Computed values

With transition-state theory on r2SCAN+rVV10, we obtain for the reaction O-H* + Ru(EtCp)(NC4H4) → O-Ru(EtCp)* + pyrrole (Ru(EtCp)(NC4H4) = (ethylcyclopentadienyl)(pyrrolyl)ruthenium) on methyl-functionalized amorphous SiO$_{2}$ (model of SiOCH) with 2.8 Si-CH$_{3}$/nm² and 1.4 OH/nm² (in-plane cell area 1.45 nm², pressure of the gas 10 Pa) (remark: not checked against measurements; one patch of a glass that a learned potential made; the slab may have a lower form) an E$_{a}$,des of the gaseous product at 250 °C (Arrhenius) of 1.20 eV, a log10 of the pre-exponential factor for product desorption in s⁻¹ at 250 °C of 17.4 and a common logarithm of k$_{des}$ in s⁻¹ for the volatile product at 250 °C of 5.8. With transition-state theory on ωB97M-V//r2SCAN+rVV10, we obtain for the reaction O-H* + SiMe3(NEt2) → O-SiMe3* + HNEt2 (SiMe3(NEt2) = (diethylamino)trimethylsilane) on amorphous HfO$_{2}$ with 6.7 OH per 100 Å² of surface (in-plane cell area 1.19 nm², pressure of the gas 10 Pa) (remark: not checked against measurements; one patch of a glass that a learned potential made) an E$_{a}$,des of the gaseous product at 250 °C (Arrhenius) of 0.56 eV and a common logarithm of k$_{des}$ in s⁻¹ for the volatile product at 250 °C of 11.6. Calculations on the reaction C2F3O2* + H2O → CF3COOH + OH* at a full inhibitor layer of CF3COOH (bound by CF3COOH + NH2* → C2O2F3* + NH3; 3.4 per nm²) on amorphous Si$_{3}$N$_{4}$ film surface with NH$_{2}$ and NH site densities of 4.3 and 4.3 nm⁻², respectively (in-plane cell area 1.16 nm², pressure of the gas 10 Pa) with transition-state theory on HSE06-D3(BJ)//r2SCAN+rVV10 (remark: r2SCAN+rVV10 missed its lab check on layers' densities and losses; its edge-sharing tetrahedra may be unusually reactive; one patch of a glass that a learned potential made; the slab has a lower form) yield an E$_{a}$,des of the gaseous product at 250 °C (Arrhenius) of 0.65 eV and a common logarithm of k$_{des}$ in s⁻¹ for the volatile product at 250 °C of 10.6. Calculations on the reaction C3H7O* → C3H6O + H* at a full inhibitor layer of isopropanol (bound by iPrOH → C3H7O* + ½ H2; 3.8 per nm²) on clean Ru(0001) (slab cell with a surface area of 1.57 nm²) with transition-state theory on rev-vdW-DF2//r2SCAN+rVV10 (remark: r2SCAN+rVV10 missed its lab check on layers' densities and losses) yield an E$_{a}$,des of the gaseous product at 250 °C (Arrhenius) of 0.65 eV and a common logarithm of k$_{des}$ in s⁻¹ for the volatile product at 250 °C of 11.1. Calculations on the reaction OH* + AcOH → OAc* + H2O (AcOH = acetic acid) on hydroxylated monoclinic ZrO2(-111), with 4.5 bridging OH per nm² (1.33 nm² cell, gas at 10 Pa) with transition-state theory on optB88-vdW//r2SCAN+rVV10 (remark: not checked against measurements; an upper limit; the product isn't quite the equation's) yield an E$_{a}$,des of the gaseous product at 250 °C (Arrhenius) of 0.41 eV and a common logarithm of k$_{des}$ in s⁻¹ for the volatile product at 250 °C of 12.6. With transition-state theory on optB88-vdW//r2SCAN+rVV10, we obtain for the reaction O-H* + Ru(EtCp)(NC4H4) → O-Ru(EtCp)* + pyrrole (Ru(EtCp)(NC4H4) = (ethylcyclopentadienyl)(pyrrolyl)ruthenium) on amorphous TiO$_{2}$ with 4.1 OH per 100 Å² of surface (in-plane cell area 1.46 nm², pressure of the gas 10 Pa) (remark: not checked against measurements; one patch of a glass that a learned potential made; with estimated vibrations) an E$_{a}$,des of the gaseous product at 250 °C (Arrhenius) of 0.92 eV and a common logarithm of k$_{des}$ in s⁻¹ for the volatile product at 250 °C of 7.4. Calculations on the reaction O-H* + HfCp2Cl2 → O-Hf(C5H5)2Cl* + HCl (HfCp2Cl2 = dichlorobis(cyclopentadienyl)hafnium) on Cu2O(100) with 5.6 bridging OH per nm² (a model of copper's native oxide) (1.43 nm² cell, gas at 10 Pa) with transition-state theory on optB88-vdW//r2SCAN+rVV10 (remark: not checked against measurements) yield an E$_{a}$,des of the gaseous product at 250 °C (Arrhenius) of 0.27 eV and a common logarithm of k$_{des}$ in s⁻¹ for the volatile product at 250 °C of 12.8. Calculations on the reaction O-H* + InMe3 → O-InMe2* + CH4 (InMe3 = trimethylindium) on amorphous Al$_{2}$O$_{3}$ with 7.2 OH per 100 Å² of surface (in-plane cell area 1.11 nm², pressure of the gas 10 Pa) with transition-state theory on ωB97M-V//r2SCAN+rVV10 (remark: not checked against measurements; one patch of a glass that a learned potential made; the slab has a lower form; with estimated vibrations) yield an E$_{a}$,des of the gaseous product at 250 °C (Arrhenius) of 0.21 eV and a common logarithm of k$_{des}$ in s⁻¹ for the volatile product at 250 °C of 12.6.